Simulation summary

When the transition state for diffusion of O into the Si-terminated IrSi(011) surface (axes b < a < c, the most weakly bound atom of an adsorbed layer of 5.1 O atoms/nm² (4 per cell), with the others left on the surface, between its most stable site up to 2.15 Å deep and that 2.15 to 4.3 Å deep) is calculated with rev-vdW-DF2 (remark: the layer reconstructs the surface, and other reconstructions may be lower; a whole plane shifted sideways, so it may depend on the slab's size; the saddle leads to a state with a displaced host atom; the saddle leads to a state with another adatom moved), the shortest O–Ir distance is 2.11 angstrom.